[BLYP] epsilon-zirconium dihydride: average DOS within approximately ±0.2 eV of the Fermi level = 0.194 states/eV per atom, average Fermi velocity = 4.551 10⁵ m/s, direction-averaged Drude plasma frequency = 3.699 eV, bare in-plane plasma frequency ωp,ab = 3.650 eV, Drude plasma frequency for light polarized along c = 3.795 eV, ⟨ρλ⟩ (orientational average) = 19.50 10⁻¹⁶ Ω m²
[GGA-PBEsol] VMoTe4 in P2/m: average DOS within approximately ±0.2 eV of the Fermi level = 0.592 states/eV per atom
[GGA-PBEsol] HfNiGeSi in Pmn2_1, no. 31, (010) plane strained biaxially by -1.2%: average DOS within approximately ±0.2 eV of the Fermi level = 0.289 states/eV per atom, strain-induced change in total energy = 2.967 meV atom⁻¹, average in-plane stress (σxx + σyy)/2 (tensile > 0) = -2.761 GPa
[optB86b-vdW] NbWS3Se in P3m1, no. 156, -1% [11-20] uniaxial strain: average DOS within approximately ±0.2 eV of the Fermi level = 0.448 states/eV per atom
[GGA-PBEsol] HgB2CGe in Pmn2_1, no. 31: average DOS within approximately ±0.2 eV of the Fermi level = 0.196 states/eV per atom
[GGA-PBE] NbWS2Se2, free-standing 2D crystal, uniaxial strain of +1% parallel to the shortest primitive vector, no Poisson relaxation: average DOS within approximately ±0.2 eV of the Fermi level = 0.482 states/eV per atom
[rSCAN] NbWSe2Te2 in P3m1, no. 156: average DOS within approximately ±0.2 eV of the Fermi level = 0.519 states/eV per atom
[GGA-PBE] Pt4GeSi in P-6m2, no. 187: average DOS within approximately ±0.2 eV of the Fermi level = 0.446 states/eV per atom